Calculated properties

With HSE06, we obtain for Ca4PCl5 [C2/m] (on the lattice of Ca4PBr5) a theoretical smallest direct gap of 3.140 eV.
With HSE06, we obtain for cesium rubidium selenide (CsRb3Se2) [P-4m2] a theoretical smallest direct gap of 2.623 eV.
Calculations on AgAl3As2Se2 [P-4m2] with r²SCAN yield a theoretical smallest direct gap of 1.649 eV.
With WC, we obtain for Cd2Zn4S3Se3 [P3m1] (+1% biaxial strain in the (10-10) plane) a theoretical smallest direct gap of 0.470 eV.